Crystal; Space group; Case; Method; Remark; Result; measured
ordered AlP0.5As0.5; P-4m2, No. 115; ε_[110] = +1%, uniaxial; DFT (PBEsol); -; "lattice parameter a 3.957 Å; length of lattice vector c 11.10 Å; ρ 3.055 g/cm³; ⟨dNN⟩ 2.409 Å; smallest first-neighbour distance of phosphorus 2.387 Å; largest P–ligand distance in the first coordination shell 2.388 Å"; -
Au; Fm-3m; -; DFT (PBEsol); -; "elastic stiffness coefficient c44 35.44 GPa; Hill-averaged Poisson ratio 0.435; longitudinal wave velocity of the polycrystalline aggregate 3.289 km/s; polycrystalline transverse sound velocity 1.113 km/s; ΘD (elastic) 146.7 K"; C44 = 42 GPa (cubic, single crystal, 296.5 K), Poisson's ratio = 0.42 (fcc), longitudinal speed of sound = 3240 m/s (293 K, hard-drawn), transverse speed of sound = 1200 m/s (293 K, hard drawn), Debye temperature = 170 K (3-layer polytype, calorimetric, Debye curve fitted where Cm = half of 3R)
In2AuSb3; Cc; -; RPBE; doubtful: it includes the strain energy of another functional's geometry; formation enthalpy 0.08 eV atom⁻¹; -
ordered ZrSn0.5Ge0.5O4; I-42m, No. 121; -; r2SCAN meta-GGA; -; formation enthalpy -2.73 eV atom⁻¹; -
CuBiOTe; P4/nmm, No. 129; ε_[001] = -1.5%, uniaxial; DFT (PBE); doubtful; D(E) averaged from about 0.2 eV below to about 0.2 eV above EF 0.082 states/eV per atom; -
ordered Sr0.5Ca0.5SnO3; Fm-3m, No. 225; under 2.5 GPa; revTPSS; -; orientationally averaged effective hole mass (harmonic average) 0.973 m₀; -
La2Pd2ZnSn; Pc, No. 7; (100) in-plane biaxial strain of +2.4%; DFT (PBEsol); -; "D(E) averaged from about 0.4 eV below to about 0.4 eV above EF 0.665 states/eV per atom; elastic strain energy 0.812 meV per atom; ⟨σ∥⟩ (tension positive) 0.197 GPa"; -
Ag5CuSn2; Pmm2, No. 25; ε_[100] = -1.2%, uniaxial; PET-MAD-S 1.6 (machine-learned potential); -; "elastic strain energy 0.617 meV per atom; uniaxial stress (tension positive) -0.903 GPa"; -
Ti2PBr; P-6m2, No. 187; -; DFT (PBE); -; "D(E) averaged from about 0.2 eV below to about 0.2 eV above EF 0.623 states/eV per atom; average vF 2.231 10⁵ m/s"; -
ordered Ga0.25Al0.75P0.25Sb0.5As0.25; Pm, No. 6; -; DFT (PBEsol); -; orientationally averaged effective hole mass (harmonic average) 0.224 m₀; -
BiI3; -; two-dimensional structure; DFT (PBEsol); -; valence band maximum below the vacuum level 6.50 eV; -
Ga2NI; P-6m2, No. 187; -; rVV10; -; formation enthalpy -0.08 eV atom⁻¹; -
CaF2-type NiSi2; -; ε_[001] = +1.2%, uniaxial; MACE-MPA-0 (machine-learned potential); -; lowest zone-centre optic mode frequency (negative when imaginary) 258.4 cm⁻¹; -
PbSi3Ge4; Cm, No. 8; -; PET-MAD-S 1.6 (machine-learned potential); -; bulk elastic modulus 66 GPa; -
Sr2ZrTaO6; P4/mmm, No. 123; constrained to the Ba2ZrTaO6 lattice; AM05; -; D(E) averaged from about 0.2 eV below to about 0.2 eV above EF 0.196 states/eV per atom; -
ordered Ge0.5Si2.5N4; Pm, No. 6; ε_[010] = -1%, uniaxial; GFN1-xTB (tight binding); -; "elastic strain energy 1.147 meV per atom; uniaxial stress (tension positive) -3.186 GPa"; -